formula, symmetry, theory, remark, energy relative to the P42/nmc structure [meV/atom]
zirconium diselenide (ZrSe₂), Fm3̄m, MACE-MPA-0 (machine-learned potential), doubtful: it includes the strain energy of another functional's geometry, 9.04
cubic ZrO2, Fm-3m, PET-OMAD-S (machine-learned potential), -, 21.35
hafnium disulfide (HfS₂), P2₁/c, PBE, -, -170.4
zirconium disulfide (ZrS₂), I4₁/amd, PBEsol, -, -78.85